Computed values

At the r²SCAN level, a free-standing (110) nanofilm (thickness 3.11 nm) of copper dialuminide (CuAl₂) (I4/mcm) (atomic layers: 29, termination: Al on both faces, as-cut spacing to next Al layer: 1.35 Å, adsorbate: ordered O on top face, coverage: 4.9 atoms/nm², temperature: 300 K, transport direction: [001], projection: atomic spheres) shows a percentage of ballistic conductance due to states more than 75% localized within 5 Å of the surface of 1 %.